r2SCAN+rVV10//rev-vdW-DF2 run on CH₃C(CH₂)CH₂(ads) on Al₃Sc(111) with Al/Sc termination (remark: the same calculation in rev-vdW-DF2 missed its lab check) finished: formation energy (against CH4(g) and H2(g)) = 3.32 eV
r2SCAN+rVV10 run on Si(100)-2×1 with the dangling bond of every dimer atom saturated by one F, etch step (*Si)SiF3 + H2O(g) → *SiH + SiF3(OH)(g) (H2O breaking the last Si-Si back bond; once the site has reacted with 2 F2), simulation box with 1.18 nm² in-plane area (remark: may include the relief of strain in an etched pit) finished: change in the cell's outward dipole (after the step, with any gaseous product gone, from the surface before the step) = 0.07 e Å
RPBE ΔSCF on r2SCAN+rVV10 geometries run on (111)-oriented CoSi₂ with a bare surface ending in the atomic planes Si, Co, Si, surface Si atom (bonded to 3 Co and 2 Si, and to O of the adsorbate; level with the adsorbate-free surface's top heavy atom) beside reacted acetic acid (split into C2H3O (on Co and Si) and OH (on Si)), surface concentration Γ = 0.91 nm⁻² (remark: its lab check passed, but had no case like this; other products may be lower) finished: core-level Si 2p3/2 binding energy (from the Fermi level, calibrated to one measured line) = 99.74 eV, core-level Si 2p3/2 binding-energy shift (relative to the substrate's own line) = 0.25 eV
TASK run on H interstitial (H_i) near the interface, nitrided SiO₂ on 4H-SiC polar faces, 1.0 Å into the amorphous SiO2 from interface 2, the C face, (000-1), of 4H-SiC against nitrided SiO2, bonded to 1 O at charge +1, bonded to 1 O at charge -1 (remark: one site in one model; the H stays a proton, with its electrons on the stack's own atoms; the same calculation in HSE06 missed its lab check) finished: effective correlation energy U (charge 0) = 0.70 eV
harmonic transition-state theory on rev-vdW-DF2 run on *CH₂NH₂ → *CH₂NH + *H on the Al/Ir-terminated IrAl(110) facet (remark: this method missed its lab check on barriers) finished: log10 of the forward rate constant in s⁻¹ (200 °C) = 4.8, log10 of the forward rate constant in s⁻¹ (300 °C) = 6.2, log10 of the forward rate constant in s⁻¹ (400 °C) = 7.2, log10 of the backward rate constant in s⁻¹ (300 °C, per site at unit coverages) = 3.0
harmonic transition-state theory on RPBE//rev-vdW-DF2 run on the reaction SiCl2CH3* → CH3* + SiCl2* on Si-terminated C49-TiSi2(021) (axes a < c < b) finished: log10 of the forward rate constant in s⁻¹ (200 °C) = -1.1, log10 of the forward rate constant in s⁻¹ (300 °C) = 1.3, log10 of the forward rate constant in s⁻¹ (400 °C) = 3.0, log10 of the backward rate constant in s⁻¹ (300 °C, per site at unit coverages) = 0.2
rev-vdW-DF2 run on H-H bond scission in adsorbed H₂ to give 2 H* on Rh(111) precovered by 7.0 Cl nm⁻², slab area 1.01 × 10⁻¹⁴ cm² per cell (remark: not checked against measurements) finished: reaction energy (each species adsorbed separately) = -0.46 eV
HSE06 run on nitrogen substituting for oxygen in amorphous indium gallium oxide with In:Ga = 1:2, at an O site originally bonded to Ga at 1.79 Å, Ga at 1.83 Å (remark: a learned potential made the glass; not checked against measurements, and a related check on crystals missed; one site in one model) finished: transition level above valence band (+1/-1) = 2.13 eV
DD-PBE0 on HSE06 geometries run on monoclinic HfO₂ (No. 14), H–F defect pair (Hᵢ–Fᵢ), charge +1, spin 1/2, about C1 symmetry, nucleus: Hf with 7 O at 2.05 to 2.24 Å, 3.06 Å from the atom with the most spin (remark: the isotropic part lacks core polarization) finished: isotropic ¹⁷⁷Hf hyperfine coupling a = -6.13 MHz, axial ¹⁷⁷Hf hyperfine coupling b (A∥ = a + 2b) = -0.18 MHz
r2SCAN+rVV10 run on 2,2,6,6-tetramethyl-3,5-heptanedione (enol) adsorbed on Ru(0001), with a quarter layer of O in hcp hollows (2×2), coverage 0.57 per nm², intact finished: shortest bond from adsorbate O to surface Ru = 2.48 Å, shortest bond from adsorbate H to surface Ru = 2.04 Å, largest change in C-H bond length on adsorption = 0.031 Å, largest change in C-O bond length on adsorption = 0.019 Å, largest change in C-C bond length on adsorption = -0.015 Å
HSE06//r2SCAN+rVV10 run on HF/MgO(100) (2.8 molecules nm⁻² adsorbed on the clean surface), reaction HF(g) → HF(surface, split or whole), periodic surface cell, 1.41 nm² in area (remark: not checked against measurements; a rebuilt layer, which a real surface needn't reach) finished: mean reaction energy (from zero up to this coverage) = -1.40 eV, mean reaction energy (from 0.7 per nm² up to this coverage) = -1.55 eV
r2SCAN+rVV10 run on dried amorphous SiO₂ with 1.4 × 10¹⁴ free OH/cm² and strained, exposed surface Si, reaction O-H* + SiHCl3 → O-SiHCl2* + HCl, 1.45 nm² of surface per supercell (remark: one patch of a glass that a learned potential made; the slab has a lower form) finished: length of the new Si-O bond in the product = 1.62 Å
r²SCAN run on sapphire (Al₂O₃), Cl–Cl defect pair (Cl_O–Cl_O), q = +2 finished: Bader charge of Al (one atom 1.8 Å from the defect's centre) = 2.50 e, Bader charge of O (one atom 1.8 Å from the defect's centre) = -1.66 e, Bader charge of O (one atom 2.2 Å from the defect's centre) = -1.67 e, Bader charge of O (mean over 2 atoms 2.3 Å from the defect's centre) = -1.65 e, Bader charge of Al (mean over 2 atoms 2.7 Å from the defect's centre) = 2.50 e, Bader charge of Al (one atom 3.0 Å from the defect's centre) = 2.49 e
RPBE//rev-vdW-DF2 run on CH₃Cl on the (0001) surface of cobalt (remark: the same calculation in rev-vdW-DF2 missed its lab check) finished: adsorption energy (negative if bound) = 0.15 eV, formation energy (against CH4(g), HCl(g) and H2(g)) = 1.08 eV
ωB97M-V without VV10//ωB97X-D3(BJ) run on gaseous NbH5, name: niobium pentahydride (remark: not checked against measurements) finished: mean static electronic polarizability = 7.66 Å³
LDA run on wurtzite-structure Al₀.₆₇Sc₀.₃₃N containing 2.08 at.% calcium and 2.08 at.% titanium relative to total cations, zero stress, one Al₃₀Sc₁₆TiCaN₄₈ special quasirandom structure (SQS) (remark: not checked against measurements) finished: lattice constant a = 3.268 Å, lattice constant c = 4.907 Å
LAK on r2SCAN geometries run on amorphous gallium-zinc oxide (2:1 Ga:Zn), O atom (bonded to 3 Ga; 2.85 Å from the defect) at an O vacancy holding two H (charge 0; as two H on metals; the missing O was bonded to 3 Ga; nearest metals Ga at 1.9 Å, Ga at 2.0 Å, Ga at 2.4 Å, Ga at 3.3 Å and Ga at 3.4 Å) (remark: such values missed their lab check; a learned potential made the glass) finished: quadrupole coupling C_Q of ¹⁷O = 5.53 MHz
HSE06 on r2SCAN geometries run on amorphous In-Zn oxide (In:Zn = 1:5), Zn atom (bonded to 5 O; 3.76 Å from the defect) at an O vacancy (charge +2; the missing O was bonded to 4 Zn; nearest metals Zn at 1.9 Å, Zn at 2.0 Å, Zn at 2.1 Å, Zn at 2.5 Å and Zn at 2.9 Å) (remark: such values missed their lab check; a learned potential made the glass) finished: quadrupole coupling C_Q of ⁶⁷Zn = 13.4 MHz
HSE06 run on wurtzite CdS, As replacing Cd finished: highest stable charge = 3 e, lowest stable charge = 0.00 e
DD-RSH-CAM run on zinc-blende ZnSe (F-43m), Au on Zn's site (remark: spin-orbit coupling matters here, and is left out; a charge may not be stable; less sure for a partly filled d or f shell; this method missed its lab check) finished: transition level above valence band (+1/0) = 0.40 eV, transition level below conduction band (+1/0) = 2.68 eV, transition level above valence band (0/-1) = 1.02 eV, transition level below conduction band (0/-1) = 2.06 eV [measured: ZnSe (F-43m): defect level above the valence band = 550 meV, or 0.55 eV (for Au, acceptor, approximate value, photoluminescence), defect level above the valence band = 0.55 eV (for Au, acceptor)]
r2SCAN+rVV10 run on SiO₂/Si₀.₇₅Ge₀.₂₅(001) strained to Si, Si dangling bond (backed by two Si and one Ge, a model of the Pb1 centre) near the interface, 1.0 Å into the Si0.75Ge0.25 from interface 1, total charge 0, reaction: Si• + HCl → Si-Cl + H (remark: one path at one site in one model; a route with other bond changes is lower; not checked against measurements) finished: energy of the transition state relative to the neutral dangling bond alone and HCl in the gas = 1.30 eV
transition-state theory with Eckart tunneling on PW6B95-D3(BJ)//ωB97X-D3(BJ) run on the gas-phase ligand exchange SiHCl3 + TiCl4 → SiCl4 + TiHCl3 (remark: not checked against measurements) finished: log10 of the rate constant in cm³ molecule⁻¹ s⁻¹ (100 °C, high-pressure limit) = -31.3, log10 of the rate constant in cm³ molecule⁻¹ s⁻¹ (200 °C, high-pressure limit) = -27.8, log10 of the rate constant in cm³ molecule⁻¹ s⁻¹ (300 °C, high-pressure limit) = -25.6, log10 of the rate constant in cm³ molecule⁻¹ s⁻¹ (400 °C, high-pressure limit) = -23.9
r²SCAN run on Hf₀.₅Zr₀.₅O₂ in the antipolar Pbca phase with Nb substituting on 12.5% of cation sites and cation vacancies on 3.12% of cation sites compensating the charge, zero stress, one Zr₁₄Hf₁₃Nb₄O₆₄ special quasirandom structure (SQS) (remark: not checked against measurements) finished: energy relative to the polar Pca21 phase = -7.2 meV per formula unit
transition-state theory on rev-vdW-DF2//r2SCAN+rVV10 run on clean Ge(001)-2×1, reaction SiHCl3(g) → SiHCl2* + Cl* (dissociative adsorption; the two halves go to the two atoms of one dimer) at whichever two nearby dimer atoms give the lowest path (bare Ge and bare Ge), 2.56 nm² cell (remark: r2SCAN+rVV10 missed its lab check on barriers) finished: log10 of the rate of crossing the barrier in s⁻¹ (from the gas at 1 Torr, per free site, 300 °C) = -0.1, log10 of the rate of crossing the barrier in s⁻¹ (from the gas at 1 Torr, per free site, 400 °C) = 0.1, log10 of the rate of crossing the barrier in s⁻¹ (from the gas at 1 Torr, per free site, 500 °C) = 0.2, log10 of the rate constant of crossing the barrier in s⁻¹ (from the adsorbed state, 300 °C) = 8.0, log10 of the rate constant of crossing the barrier in s⁻¹ (from the adsorbed state, 400 °C) = 8.5, log10 of the rate constant of crossing the barrier in s⁻¹ (from the adsorbed state, 500 °C) = 8.9
r2SCAN+rVV10 run on a 3-atom Mg cluster on graphene, lowest flat-lying form finished: shortest Mg-Mg distance within the cluster = 3.02 Å, shortest distance to a surface C atom = 2.79 Å, net Hirshfeld spin moment on the cluster = 0.9 μB, adhesion energy against the free cluster frozen in this shape (positive if bound) = 0.83 eV
r²SCAN run on GaAl₇N₈ (No. 8), B interstitial, ordered alloy finished: Bader charge of the B atom (defect charge +3) = 2.18 e, Bader charge of the B atom (defect charge +2) = 1.47 e, Bader charge of the B atom (defect charge +1) = 0.65 e, Bader charge of the B atom (defect charge 0) = 0.18 e, Bader charge of the B atom (defect charge -1) = -0.17 e
HSE06 on r2SCAN geometries run on amorphous multicomponent oxide with In, Ga and Zn cations in a mole ratio of 2:2:1, In atom (bonded to 6 O at 2.05 to 2.41 Å), defect-free, melt-quenched sample 8 (remark: such values missed their lab check, which had only other elements; a learned potential made the glass) finished: quadrupole coupling C_Q of ¹¹⁵In = -267 MHz
scalar-relativistic r2SCAN run on neutral Li atom interacting with a neutral Ge atom in vacuum, lowest of the calculated electronic states finished: highest occupied orbital energy (0.3 Å apart) = -6.62 eV, highest occupied orbital energy (0.35 Å apart) = -6.57 eV, highest occupied orbital energy (0.4 Å apart) = -6.46 eV, highest occupied orbital energy (0.45 Å apart) = -6.27 eV, highest occupied orbital energy (0.5 Å apart) = -6.04 eV, highest occupied orbital energy (0.6 Å apart) = -5.65 eV
PBEsol (partly with r2SCAN force constants) + T-matrix and Boltzmann transport run on 4H-SiC (No. 186), Cr replacing Si, 4H, Si(h) site, neutral charge state, 2 unpaired electrons, defect concentration 1×10²⁰ cm⁻³ (remark: the same calculation in r2SCAN missed its lab check; leaves out scattering by the defect's spin or reorientation; from a small supercell, whose images affect the defect strongly) finished: lattice thermal conductivity at 300 K (perpendicular to c) = 244 W/(m K), lattice thermal conductivity at 300 K (along c) = 218 W/(m K)
transition-state theory on rev-vdW-DF2//r2SCAN+rVV10 run on amorphous Si₃N₄ with 4.3 NH₂ and 4.3 NH per 100 Å² of surface, reaction [C5HF6O2]* + Hf(NMe2)4 → NMe2* + [C5HF6O2]Hf(NMe2)3 (Hf(NMe2)4 = tetrakis(dimethylamido)hafnium) at a full inhibitor layer of hexafluoroacetylacetone (enol) (bound by Hhfac + NH2* → C5HO2F6* + NH3; 1.7 per nm²), less one molecule per cell,, 1.16 nm² supercell, gas pressure 10 Pa (remark: not checked against measurements; from a constrained structure, not a true saddle; its edge-sharing tetrahedra may be unusually reactive; one patch of a glass that a learned potential made; the slab has a lower form; with estimated vibrations) finished: log10 of the net rate per site in s⁻¹, ignoring competing reactions (150 °C) = -24.7, log10 of the net rate per site in s⁻¹, ignoring competing reactions (250 °C) = -20.8, log10 of the net rate per site in s⁻¹, ignoring competing reactions (350 °C) = -18.2
PBEsol run on m-phase Hf₀.₅Zr₀.₅O₂ (P21/c) containing lanthanum at 3.12% and tantalum at 3.12% of all cations, zero stress, one Hf₁₅Zr₁₅LaTaO₆₄ special quasirandom structure (SQS) (remark: not checked against measurements) finished: shortest edge of the pseudocubic cell = 5.128 Å, middle edge of the pseudocubic cell = 5.208 Å, longest edge of the pseudocubic cell = 5.288 Å
r²SCAN run on interstitial H near the interface of amorphous SiO2 on amorphous InGaZnO4 (model 2), 4.0 Å into the amorphous SiO2 from interface 2, bonded to 1 O at charge +1, bonded to 1 Si at charge -1 (remark: one site in one model; one charge is only metastable; the same calculation in HSE06 missed its lab check) finished: transition level above valence band of amorphous InGaZnO4 (0/-1) = 1.67 eV